Simulation summary

crystal; system; functional; remark; spectral weight kept by the unfolded band (at the Fermi surface) [%]; share of the band on Sb (at the Fermi surface) [%]; share of the band on the replaced atom before doping (at the Fermi surface) [%]
Zn-site-doped ZnO (P63mc, [Sb]/([Sb]+[Zn]) = 6.25%, N_Sb = 2.6×10²¹ cm⁻³); periodic array of neutral dopants, at the undoped r2SCAN lattice, site symmetry 1, no spin-orbit coupling; DFT-r2SCAN; "not checked against measurements; another form is close in energy, and other methods may prefer it"; 67; 11; 2.6